Simulation summary

Crystal  Symmetry  Functional  E_form [eV atom⁻¹]
orthorhombic BaSiH2  Pnma, orthorhombic  r2SCAN  -0.42
monoclinic TlBaLaCuO5  C2, monoclinic  r2SCAN  -2.10